DFT results

HSE06 hybrid DFT predicts that tetragonal SiW [P4/nmm] (-1% strain applied along the [100] axis) (remark: without LO-TO splitting) has a highest zone-center phonon of 401 cm⁻¹.
HSE06 hybrid DFT predicts that AgAlO2 [Pna21] (+3.6% shear strain between [001] and [010]) has a calculated smallest direct gap of 2.649 eV.
r2SCAN meta-GGA gives trigonal CsI₃K₂ [P3̄m1] a formation energy of -1.84 eV per atom.
r2SCAN meta-GGA predicts that orthorhombic ClO₂Rb [Cmcm] ((001)-plane biaxial strain: +1%) has a volume of 20.3 Å³ per atom.
HSE06 hybrid DFT predicts that trigonal HgMg₃Se₃Te [P3m1] (remark: without LO-TO splitting) has a highest zone-center phonon of 293 cm⁻¹.
DFT (PBEsol) predicts that MnFe2Co [I4/mmm] (remark: doubtful) has a density of states within about 0.2 eV of the Fermi level of 0.979 states/eV per atom, a mean Fermi velocity of 2.573 10⁵ m/s, a spin polarisation near the Fermi level of 4.82 %, a shear modulus (Hill average) of 137.9 GPa, a Young's modulus (Hill average) of 331.3 GPa and an elastic constant C11 of 291.6 GPa.
SevenNet-l3i5 (machine-learned potential) predicts that trigonal Cd₂MgS₂Te [P3m1] (ε_biax = +4.5% in the (0001) plane, all other strains zero) has an energy relative to the unstrained cell of 33.08 meV/atom and a mean in-plane stress, positive in tension of 3.774 GPa.
DFT (PBEsol) predicts that tetragonal Ag₃LaSi [I4mm] has a resistivity times mean free path, ρλ (mean over directions) of 15.14 10⁻¹⁶ Ω m², a resistivity times mean free path, ρλ (in the basal plane) of 16.39 10⁻¹⁶ Ω m², a resistivity times mean free path, ρλ (along c) of 13.13 10⁻¹⁶ Ω m², a Poisson's ratio (Hill average) of 0.395, a longitudinal speed of sound in a polycrystal of 3.895 km/s and a transverse speed of sound in a polycrystal of 1.622 km/s.
HSE06+D3(BJ) predicts that orthorhombic OS₂Y₂ [Cmc2₁] (remark: without LO-TO splitting) has a highest zone-center phonon of 465 cm⁻¹.
HSE06 hybrid DFT predicts that hexagonal C₂Hf₃N₂Nb [P6̄m2] (in the Hf₃ZrC₂N₂ lattice) has a calculated band gap of 0.00 eV.
MACE-MPA-0 (machine-learned potential) predicts that orthorhombic Ir₅V [Cmmm] has a volume of 14.3 Å³ per atom.
HSE06 hybrid DFT predicts that Ga2AlAsTe3 [Cm] has an electron effective mass of 0.14 electron masses.